Simulation summary

r²SCAN gives B2S5Sr2 [P1] an atomic volume of 25.6 Å³/atom.
optB86b-vdW predicts that CrRh3 [P6_3/mmc] has a DOS near EF (about ±0.2 eV) of 1.053 states/eV per atom, a spin polarization near the Fermi level of 33.12 % and a largest atomic spin magnetic moment of 1.075 Bohr magnetons.
TM gives InSTe [Cmcm] a ΔEf of -0.40 eV/atom.
GGA-PBEsol gives MgPd2Pt [P4/mmm] ((001) biaxial strain, ε = -2%) a theoretical E_gap of 0.00 eV.
GGA-PBEsol predicts that CN2Nb2Ti [I4/mmm] has a C33 of 499.2 GPa, a C44 of 127.8 GPa, a ν_VRH of 0.261, an isotropic aggregate VP of 8.431 km/s, a transverse sound velocity vt of the polycrystalline aggregate of 4.795 km/s and a ΘD (elastic) of 727.7 K.
r²SCAN gives Nb2W3Zr [P4/mmm] an atomic volume of 17.5 Å³/atom.
r²SCAN gives AgCl6SnTl [P312] a ΔEf of -1.07 eV/atom.
WC predicts that MoNiW2 [P4/mmm] has an atomic volume of 14.4 Å³/atom.
r2SCAN+D3(BJ) gives Cu2SSe3SiZn [Cm] ((001) biaxial strain, ε = +1.6%) an elastic strain energy of 2.861 meV per atom and an average in-plane normal stress (+ tensile, − compressive) of 1.421 GPa.
HSE gives AgCuSe4SiZn [I-4] ((100) biaxial strain, ε = -1%) a theoretical E_gap of 1.42 eV.
r2SCAN+D3(BJ) predicts that HfNb2Se6 [P-31m] has an atomic volume of 22.8 Å³/atom.
GGA-PBEsol predicts that alpha-MnSe [Fm-3m] (remark: not the ground state) has a net spin moment of 2.16 μB per atom.